Simulation summary

W<sub>2</sub>TaReS<sub>8</sub> (P-6m2, hexagonal), +2% axial strain in the [11-20] direction by r2SCAN+D3(BJ) → density of states within about 0.4 eV of the Fermi level 0.310 states/eV per atom, spin polarisation near the Fermi level 17.68 %, largest spin moment on one atom 0.439 μB, energy relative to the unstrained cell 3.744 meV/atom, uniaxial stress, positive in tension 3.287 GPa
VTaNbC<sub>3</sub> (C2/m, monoclinic), ordered, space group C2/m, 67% unlike pairs by r²SCAN → density of states within about 0.4 eV of the Fermi level 0.377 states/eV per atom
NbTi<sub>3</sub>O<sub>8</sub> (P2/m, monoclinic) by vdW-DF-cx (remark: doubtful) → density of states within about 0.4 eV of the Fermi level 0.313 states/eV per atom
LiCo<sub>2</sub>O<sub>4</sub> (Imma, orthorhombic) by PBE → density of states within about 0.4 eV of the Fermi level 0.548 states/eV per atom, largest spin moment on one atom 2.417 μB
tetragonal pentatungsten trisilicide, +2% axial strain in the [001] direction by LDA → density of states within about 0.4 eV of the Fermi level 0.564 states/eV per atom, energy relative to the unstrained cell 6.034 meV/atom, uniaxial stress, positive in tension 6.296 GPa
Sr<sub>3</sub>Nb<sub>2</sub>S<sub>7</sub> (C2/m, monoclinic), 1.5 GPa by PBE → density of states within about 0.4 eV of the Fermi level 0.265 states/eV per atom
MoIrSiGe (Pmm2), at 9 GPa by PBE → density of states within about 0.4 eV of the Fermi level 0.533 states/eV per atom
Al8C3Si3 (Cm), +2% biaxial strain in the (001) plane, other dimensions held by RPBE → density of states within about 0.4 eV of the Fermi level 0.190 states/eV per atom
Hf<sub>2</sub>ZrNbO<sub>8</sub> (Amm2, orthorhombic), +1.5% axial strain in the [100] direction by SCAN (remark: doubtful) → density of states within about 0.4 eV of the Fermi level 0.304 states/eV per atom
CoNiSi<sub>4</sub> (I4<sub>1</sub>/amd, tetragonal) by PBE → density of states within about 0.4 eV of the Fermi level 0.201 states/eV per atom
Nb2O2F3 (C2/c), +3% biaxial strain in the (001) plane by r²SCAN (remark: doubtful) → density of states within about 0.4 eV of the Fermi level 0.380 states/eV per atom
Ru<sub>3</sub>RhAl<sub>4</sub> (Im-3m, cubic) by PBEsol (remark: doubtful) → density of states within about 0.4 eV of the Fermi level 0.636 states/eV per atom
Hf<sub>5</sub>NbC<sub>6</sub> (C2/m, monoclinic), (001) plane strained biaxially by +2% by PBE → density of states within about 0.4 eV of the Fermi level 0.191 states/eV per atom, energy relative to the unstrained cell 16.29 meV/atom, mean in-plane stress, positive in tension 10.35 GPa
Nb<sub>2</sub>Pt<sub>3</sub>SSe<sub>9</sub> (P3m1, trigonal) by LAK → density of states within about 0.4 eV of the Fermi level 0.336 states/eV per atom
Ga<sub>5</sub>SbN<sub>4</sub>As<sub>2</sub> (P3m1, trigonal), with the lattice vectors of Ga<sub>5</sub>AlN<sub>4</sub>As<sub>2</sub> by PBEsol → density of states within about 0.4 eV of the Fermi level 0.185 states/eV per atom
Hf<sub>2</sub>Se<sub>3</sub>Te (P-3m1, trigonal) by PBEsol → density of states within about 0.4 eV of the Fermi level 0.187 states/eV per atom